LaPt4Ga6 [#187], Au atom occupying a Pt lattice site (Au_{Pt}) (8-fold site), substituted fraction x = 1/12 / HSE06 hybrid DFT / energy of substitution 1.17 eV
Os7Ru2As6 [#146] / r2SCAN meta-GGA / DOS near E_F (about ±0.4 eV) 0.670 states/eV per atom / formation energy referenced to the P-3m1 phases of Ru3As2 and Os3As2 0.934 meV/atom
In2Ga5As2Sb5 [#44], Se atom occupying an As lattice site (Se_{As}), substituted fraction x = 1/4 / optB86b-vdW (remark: doubtful: it includes the strain energy of another functional's geometry) / energy of substitution -0.13 eV
PbCdSn2Te4 [#10], neutral Te-on-Pb antisite (Te_{Pb}), 32-atom host supercell, chemical potentials taken from the elemental phases / r2SCAN meta-GGA / formation enthalpy 1.57 eV
Ta2Nb2VN5 [#187], neutral Nb vacancy defect (Va_{Nb}), simulation box of 40 atoms / r2SCAN meta-GGA / average outward relaxation of the first-neighbor shell around the defect 0.067 Å / max. displacement of host atoms 0.161 Å
CaTiS3 [I4/mcm] / evGW0@r2SCAN / theoretical band gap 0.90 eV
V3Ga2N [#213] / HSE06 hybrid DFT (remark: doubtful: it includes the strain energy of another functional's geometry) / ΔH_f -0.69 eV per atom
Cs2PoAt6(111) slab [#225], 13.8 Å thin film / HSE06 hybrid DFT / γ_surf 0.04 J/m^2
Cd3Se2Te(010) slab [#44], 13.2 Å thin film / HISS / theoretical band gap 2.08 eV
Ba4Ru3O10 [#64], In atom occupying a Ru lattice site (In_{Ru}) (site 1 of 2), substituted fraction x = 1/6 / HSE06 hybrid DFT / DOS near E_F (about ±0.4 eV) 0.047 states/eV per atom / spin polarisation near the Fermi level -90.76 % / total spin moment m_s of the cell 9 μB / maximum local spin moment 1.577 μB
CoPt2Ni3 [#164] / SevenNet-0 (machine-learned potential) / ΔH_f 0.05 eV per atom
MnSn2SbO8 [#65], neutral Sn vacancy defect (Vac_{Sn}), simulation box of 24 atoms / DFT (PBEsol) / DOS near E_F (about ±0.4 eV) 0.231 states/eV per atom / spin polarisation near the Fermi level 29.55 % / total spin moment m_s of the cell 3.094 μB / maximum local spin moment 2.132 μB
VFe2S4 [#6] / DFT (PBEsol) / volume 15.0 Å³/atom
ordered Cd0.25Zn0.75Se [#25], neutral Se vacancy defect (Vac_{Se}) (next to 1 Cd and 3 Zn), 32-atom host supercell, chemical potentials taken from the elemental phases / r2SCAN meta-GGA / formation enthalpy 3.41 eV
CoCu3Sn6 [#156] / MACE-MPA-0 (machine-learned potential) / volume 20.6 Å³/atom
ordered CdS0.125Se0.875 [#156], neutral Cd vacancy defect (Vac_{Cd}) (site 6 of 8), simulation box of 48 atoms / r2SCAN meta-GGA / average outward relaxation of the first-neighbor shell around the defect -0.185 Å / max. displacement of host atoms 0.262 Å
wolframite-type NiMoO4, Fe atom occupying a Mo lattice site (Fe_{Mo}), substituted fraction x = 1/4 / DFT (PBEsol) (remark: not the ground state; doubtful: the moment doesn't fit the electron count, so bands are partly filled on this k-mesh) / total spin moment m_s of the cell 8.428 μB / maximum local spin moment 1.757 μB
ordered Hf0.5Ti0.5Ge2 [#12], Ta atom occupying a Ti lattice site (Ta_{Ti}), substituted fraction x = 1/6 / HSE06 hybrid DFT (remark: doubtful: it includes the strain energy of another functional's geometry) / energy of substitution 0.04 eV
Ti4Ag3(110) slab [#139], 8.1 Å thin film / r2SCAN meta-GGA / work function 3.92 eV
Hf2NbAl [#123], neutral Al-on-Hf antisite (Al_{Hf}), simulation box of 32 atoms / r2SCAN meta-GGA / DOS near E_F (about ±0.4 eV) 0.818 states/eV per atom
Ti2Al, slab model of the (010) surface, thickness ≈ 9 Å, In substituted for the outermost Al / DFT-LDA / DOS near E_F (about ±0.2 eV) 1.285 states/eV per atom / maximum local spin moment 0.000 μB
Ba4B2N4O [Cmce], Rb substituting for Ba (10-fold site), 1 in 16 / HSE06 hybrid DFT / theoretical largest E_g near the Fermi energy 3.994 eV / theoretical HOMO-LUMO gap 0.000 eV
NbIr(101) slab [#123], 4.6 Å thin film / DFT (PBEsol) (remark: doubtful: the cells may differ in a second way, such as a distortion that only some of them made, so their differences needn't come from the stated change) / work function 4.41 eV
ordered In0.5Al0.5Se(110) slab [#2], 14.1 Å thin film / vdW-DF3-opt1 / EA 4.14 eV